## a-InGaZnO4 (cooling rate 3 K/ps), Zn atom (bonded to 4 O; 3.41 Å from the defect) at interstitial H (charge -1; as a hydroxyl; nearest metals Ga at 2.4 Å, In at 2.6 Å, Ga at 2.7 Å, Ga at 2.9 Å and Zn at 3.1 Å)
DFT-r2SCAN results
remark: not checked against measurements; a learned potential made the glass; metals trap two of the electrons, and in HSE06 such forms are almost never as stable as charge +1; without the cell's charged background, about 0.2 eV higher per unit of positive charge; with the core hole its sign may differ
initial-state ΔBE(Zn 1s) vs. the Zn mean in the defect-free film: 0.06 eV
initial-state ΔBE(Zn 1s) vs. the same atom without the defect: -0.10 eV